DFT results

When ScTiAu4 [P4/mmm] is calculated with r2SCAN, the modulus of rigidity is 50 GPa and the modulus of elasticity is 135 GPa.

When Ti₂Bi₂O₇ [P3₂, no. 145] is calculated with r2SCANh, the magnetization M is 0.0 μB per atom.

We ran r2SCAN on Ta4CrSi3 [I4/mcm] and found that its magnetization M is 0.0 μB per atom.

We ran r2SCAN with independent particles and HSE06's gap, at 589 nm on Sn₄Zn₃O₇ [Cmc2₁, no. 36] and found that its birefringence Δn at 589 nm for a photon energy below the direct gap is 0.010 and its n at 589 nm (for ħω < direct E_g) is 2.32.

When ordered MgTe₀.₅Se₀.₅ [P4̄m2, no. 115] (temperature: 300) is calculated with Boltzmann equation in PET-MAD, on a structure that the potential relaxed and DFT didn't, the direction-averaged lattice thermal conductivity at room temperature from the phonon BTE with a machine-learning interatomic potential is 14.72 W/mK, the MLIP-BTE lattice thermal conductivity κ_L in the best-conducting direction at room temperature is 15.47 W/mK, the Boltzmann-transport lattice thermal conductivity κ_l along the poorest-conducting direction at room temperature from a machine-learned force field is 13.21 W/mK, the κ_L anisotropy (max/min) at room temperature from the phonon BTE with an ML potential is 1.17, the average isotopically pure lattice thermal conductivity at room temperature (BTE, machine-learning potential) is 15.74 W/mK and the MLIP-BTE average phonon linewidth normalized by frequency at room temperature is 0.61 %.

When Al₂Ga₂Li₅ [P3̄m1, no. 164] is calculated with PBEsol, the volume per atom is 15 Å³ per atom.

When Sc₂PbO₄ [Pnma, no. 62] is calculated with B3LYP, the formation energy from the elements is -3.0 eV per atom.

When WSc₂C₃ [C2/m, no. 12] is calculated with r2SCAN, the incompressibility is 212 GPa.